a free-standing (101) film of 6 cation layers cut from tetragonal (P42/nmc) ZrO2 (indexed on a 3.6 × 3.6 × 5.2 Å cell, with 2 H2O taken up on each face, doped with 1 Si for Zr per 45 Å² cell, dopants in the second cation layer) was studied in PBEsol on r2SCAN+rVV10 geometries (remark: the same calculation in r2SCAN+rVV10 missed its lab check), where its Si segregation energy relative to the slab centre (negative if favourable) equals -0.600 eV per Si.